{"compound": "non-crystalline Ga-Zn oxide of metal composition Ga:Zn = 1:1", "system": "O atom (neighbours Ga at 1.84 Å (which has 4 O), Ga at 1.85 Å (4 O), Ga at 2.01 Å (5 O)), pristine, quenched model 4, 1 eV broadening, energies calibrated against the measured ZnO peak", "method": "r2SCAN with half a core hole", "remark": "not checked against measurements; a learned potential made the glass", "peak cross-section of the O K-edge absorption (1st of 2 peaks) [Mb]": 1.38, "peak cross-section of the O K-edge absorption (2nd of 2 peaks) [Mb]": 1.12}